C15 Laves phase TaV2
functional: HSE06 hybrid DFT
N(E) within ~0.2 eV of EF: 1.208 states/eV per atom

BiCo2F9 (P321)
functional: r2SCAN meta-GGA
a: 5.037 Å
unit-cell edge length c: 7.283 Å
density: 5.166 g/cc
mean NN distance: 1.940 Å

PtCu15 (P-6m2)
functional: optPBE-vdW
atomic volume: 12.5 Å³/atom

Au2CuSn4 (C2/m)
functional: GAM
N(E) within ~0.2 eV of EF: 0.342 states/eV per atom

RbMgInTe2 (Cmme), in the RbMgAuTe2 lattice
functional: r2SCAN meta-GGA
mean NN distance: 3.008 Å
⟨d⟩ from the In site to its 2 NNs: 2.990 Å

In4BAs3Sb2 (R3m), +0.5% biaxial strain in the (11-20) plane
functional: BEEF-vdW
atomic volume: 29.5 Å³/atom

Mg5Y (P4/mmm)
functional: DFT (PBEsol)
atomic volume: 23.6 Å³/atom

YAuTe2 (R-3m)
functional: DFT (PBEsol)
lowest zone-center optical phonon frequency (negative if imaginary): -32.12 cm⁻¹

UFeSn (P-62m)
functional: DFT (PBEsol)
remark: doubtful
formation energy: -0.05 eV atom⁻¹

Li6UO6 (R-3m), +3% biaxial strain in the (0001) plane, other dimensions held
functional: DSH
calculated lowest direct bandgap: 6.477 eV

K4NiO4 (C2/m)
functional: r2SCAN meta-GGA
atomic volume: 17.5 Å³/atom

ZrTa3Ge2 (Fmm2)
functional: r2SCAN meta-GGA
atomic volume: 17.4 Å³/atom

C16H15 (P-1), under 1 GPa
functional: HSE06+D3(BJ)
remark: doubtful: the cell isn't fully relaxed
atomic volume: 8.0 Å³/atom

Pt2NiCu3 (C2/m)
functional: EAM (force field)
atomic volume: 12.1 Å³/atom

MgCd6S7 (R3m), +1.5% (0001) biaxial strain
functional: HSE06 hybrid DFT
calculated lowest direct bandgap: 2.303 eV
E_strain: 2.956 meV atom⁻¹
mean biaxial stress (tension positive): 1.453 GPa

Ga2Al4P3Sb3 (P-4m2), P-4m2 ordering, 44% unlike pairs
functional: PBE0-1/3
calculated energy gap: 2.26 eV